| formula | case | functional | remark | formed Cl-Si bond length in the final state (FS) [Å] | d_Si-Si (new bond, final state) [Å] |
|---|---|---|---|---|---|
| otherwise clean Si(001)-2×1 with rebonded SB steps | reaction SiH2Cl* → SiH2* + Cl* (decomposition of an adsorbed fragment; the group's Cl moves to a surface Si atom that is three or more bonds from its site, and its Si atom bonds to a surface Si atom that is bonded to its site) at two neighbouring rebonded atoms at a step's foot (Si-SiH2Cl and Si-Cl), 4.73 nm² cell | r2SCAN+rVV10 | a bare dimer is flat rather than buckled in some state; the steps were kept buckled, though a level form with spins is lower in some methods | 2.08 | 2.35 |